We ran r2SCAN meta-GGA on YLa (R3m, no. 160) and found that its heat of formation is 0.00 eV per atom.
We ran r2SCAN meta-GGA on Ga3Zn4RhSr2 (P-4m2, no. 115) and found that its average Bader volume per Sr atom is 18.7 Å^3, its average Bader volume per Rh atom is 23.0 Å^3, its average Bader volume per Zn atom is 18.1 Å^3 and its average Bader volume per Ga atom is 21.4 Å^3.
We ran r2SCAN meta-GGA on InPt2Mg8 (C2/m, no. 12) and found that its nearest-neighbour bond length d(Mg–Pt) is 2.60 Å and its nearest-neighbour bond length d(Mg–In) is 3.01 Å.
We ran r2SCAN meta-GGA on In6Ca2BaO12 (P-6, no. 174) and found that its average Bader volume per Ba atom is 21.9 Å^3, its average Bader volume per Ca atom is 11.5 Å^3, its average Bader volume per In atom is 11.7 Å^3 and its average Bader volume per O atom is 13.4 Å^3.
We ran r2SCAN meta-GGA on Fe3Cr2Ge2 (R3m, no. 160) and found that its nearest-neighbour bond length d(Fe–Ge) is 2.42 Å, its nearest-neighbour bond length d(Cr–Fe) is 2.46 Å, its distance between nearest iron atoms is 2.52 Å and its nearest-neighbour bond length d(Cr–Ge) is 2.53 Å.
We ran HSE06 hybrid DFT on perovskite calcium zirconium sulfide and found that its computed band gap Eg is 2.03 eV.
We ran r2SCAN meta-GGA on Ca3Li4Ge2N6 (C2/m, no. 12) and found that its average partial charge on lithium by Bader partitioning is 0.86 e, its average partial charge on calcium by Bader partitioning is 1.47 e, its average partial charge on germanium by Bader partitioning is 1.85 e and its average partial charge on nitrogen by Bader partitioning is -1.93 e.
When Ag2GeSe2S (Cmc2_1, no. 36) is calculated with r2SCAN+rVV10 shifted to the HSE06 gap, the na(589 nm) is 3.55, the real part of the refractive index for E ∥ b at 589 nm is 2.97 and the refractive index along the c axis at 589 nm is 3.35.
When V2ScSr3O9 (P-3m1, no. 164) is calculated with r2SCAN+U, the average partial charge on strontium by Bader partitioning is 1.63 e, the average partial charge on scandium by Bader partitioning is 2.06 e, the average partial charge on vanadium by Bader partitioning is 2.31 e and the average partial charge on oxygen by Bader partitioning is -1.29 e.
When AlSnIrO6 (P-31c) is calculated with r2SCAN meta-GGA, the energy offset ΔE to the next same-spin valence band is 0.40 eV.
We ran r2SCAN meta-GGA on NbFeNiIr (Pmmm) and found that its logarithmic volume derivative of the magnetic moment is 1.65 and its inverse volume compressibility is 229 GPa.
When Ag2Ge3Br8 (C2/m, no. 12) is calculated with r2SCAN+rVV10 shifted to the HSE06 gap, the n (λ = 589 nm, E at 54° to c) is 2.56, the refractive index at 589 nm in a direction 34° from the a axis is 2.61 and the real part of the refractive index for E ∥ b at 589 nm is 2.62.
When GaReGe (I4mm, no. 107) is calculated with r2SCAN shifted to the HSE06 gap, the index of refraction at 589 nm for light polarized perpendicular to the c-axis is 4.73 and the refractive index along the c axis at 589 nm is 5.72.
We ran r2SCAN meta-GGA on Zn3Rh2Ca (P6/mmm, no. 191) and found that its spectral width of the hyperbolic regime is 0.00 eV and its mean imaginary dielectric constant ε₂ due to interband transitions at wavelengths of 800 to 2500 nm is 31.
We ran r2SCAN meta-GGA on Pt4TaZr (C2/m, no. 12) and found that its ρλ product along the least favorable axis is 23.1 ×10⁻¹⁶ Ω m².
When Sc6As3P2Se (C2/m, no. 12) is calculated with r2SCAN meta-GGA, the Re(ε) at 633 nm is 10 and the imaginary part of the dielectric constant at a wavelength of 633 nm is 11.